First-principles data

| compound | space group | theory | result |
|---|---|---|---|
| HgCrSeO6 | C2 | HSE | computed direct band gap 2.39 eV; computed E_gap with SO coupling 2.38 eV |
| K5NaBr6 | C2/m | HSE | computed direct band gap 5.59 eV; computed E_gap with SO coupling 5.42 eV; computed lowest direct bandgap including spin-orbit interaction 5.42 eV |
| PbReO4Cl | Pmn21 | HSE | computed direct band gap 4.70 eV; computed E_gap with SO coupling 4.18 eV; computed lowest direct bandgap including spin-orbit interaction 4.29 eV |
| francium palladium hydride (Fr2PdH6) | Fm-3m | HSE | computed direct band gap 4.39 eV; computed E_gap with SO coupling 4.28 eV; computed lowest direct bandgap including spin-orbit interaction 4.28 eV |
| radium gadolinium copper selenide (RaGdCuSe3) | Cmcm | r2SCAN+rVV10 | computed direct band gap 1.51 eV; computed E_gap with SO coupling 1.25 eV |
| NiIn(BO3)2 | P-1 | HSE | computed direct band gap 2.10 eV |
| SrGaH4I | C2/m | HSE | computed direct band gap 4.70 eV; computed E_gap with SO coupling 4.50 eV; computed lowest direct bandgap including spin-orbit interaction 4.57 eV |
| cesium gold sulfide (Cs3AuS2) | R-3c | HSE | computed direct band gap 3.20 eV; computed E_gap with SO coupling 3.14 eV; computed lowest direct bandgap including spin-orbit interaction 3.14 eV |